Simulation summary

With the Bethe-Salpeter equation for an X-ray absorption spectrum (on r2SCAN's bands), we obtain for Ca₂Al₃O₆F (P-1) (remark: at one of O's 12 sites) a BSE absorption cross-section at the first O K-edge peak of 1.71 Mb. With the Bethe-Salpeter equation for an X-ray absorption spectrum (on r2SCAN's bands), we obtain for KSeO2F (P21/m) a BSE absorption cross-section at the first O K-edge peak of 1.72 Mb. Calculations on TaSbO₅ (C2/c) with the Bethe-Salpeter equation for an X-ray absorption spectrum (on r2SCAN's bands) (remark: at one of O's 3 sites) yield a BSE absorption cross-section at the first O K-edge peak of 1.89 Mb. Calculations on Ba3Ga4O9 (P-1) (element: O, site: O4) with the Bethe-Salpeter equation for an X-ray absorption spectrum (on r2SCAN's bands) (remark: at one of O's 9 sites) yield a BSE absorption cross-section at the first O K-edge peak of 2.14 Mb. With the Bethe-Salpeter equation for an X-ray absorption spectrum (on r2SCAN's bands), we obtain for NaBiO₂ (C2/c) a BSE absorption cross-section at the first O K-edge peak of 1.97 Mb. Calculations on Sr₄Ti₃O₁₀ (I4/mmm) with the Bethe-Salpeter equation for an X-ray absorption spectrum (on r2SCAN's bands) yield a BSE absorption cross-section at the first O K-edge peak of 1.71 Mb. With the Bethe-Salpeter equation for an X-ray absorption spectrum (on r2SCAN's bands), we obtain for Ag₃(SO₄)F (P-43m) a BSE absorption cross-section at the first O K-edge peak of 3.17 Mb. With the Bethe-Salpeter equation for an X-ray absorption spectrum (on r2SCAN's bands), we obtain for tetragonal zirconium oxide sulfide a BSE absorption cross-section at the first O K-edge peak of 2.37 Mb. Calculations on rubidium tellurite (C2/m) with the Bethe-Salpeter equation for an X-ray absorption spectrum (on r2SCAN's bands) (remark: at one of O's 2 sites) yield a BSE absorption cross-section at the first O K-edge peak of 2.75 Mb. Calculations on LiScSiO4 (Pnma) with the Bethe-Salpeter equation for an X-ray absorption spectrum (on r2SCAN's bands) (remark: at one of O's 3 sites) yield a BSE absorption cross-section at the first O K-edge peak of 1.19 Mb. Calculations on Sc2Ti2O7 (C2/c) (element: O, site: O5) with the Bethe-Salpeter equation for an X-ray absorption spectrum (on r2SCAN's bands) (remark: at one of O's 7 sites) yield a BSE absorption cross-section at the first O K-edge peak of 1.73 Mb. Calculations on cubic HfO2 (Fm-3m) with the Bethe-Salpeter equation for an X-ray absorption spectrum (on r2SCAN's bands) yield a BSE absorption cross-section at the first O K-edge peak of 1.69 Mb.